Calculated properties

DFT-PBEsol run on Cd₄ZnSTe₄ (R3m) finished: electron band mass = 0.06 m₀
optB88-vdW run on Cd₃ZnTe₂Se₂ (C2) finished: electron band mass = 0.06 m₀
DFT-PBEsol run on Bi3Sb5O14 (P1) finished: electron band mass = 1.35 m₀
DFT (LDA) run on ZrSnS₄ (C2/m), free-standing 2D crystal, thickness 1 layer finished: electron band mass = 0.75 m₀
DFT (r2SCAN) run on Tl2PtCl4Br2 (I4/mmm) finished: electron band mass = 0.57 m₀
DFT-PBEsol run on MgZn₃C₄N₈ (C2) finished: electron band mass = 0.80 m₀
DFT (r2SCAN) run on Ag₃Cd₂HgP₃S₁₂ (C2) finished: electron band mass = 0.32 m₀
DFT (LDA) run on InAl₅As₆ (C2) finished: electron band mass = 0.31 m₀
r²SCAN+D3(BJ) run on Bi₂SSe₂ (R3m), free-standing 2D crystal, thickness of 2 layers finished: electron band mass = 0.14 m₀
TASK run on HfZrS₆ (Pm) finished: electron band mass = 0.76 m₀
HISS run on InGaSSe (P2/m) (remark: doubtful) finished: electron band mass = 0.34 m₀
hybrid DFT (HSE06) run on VGeO4 (I41md) (remark: doubtful) finished: electron band mass = 2.34 m₀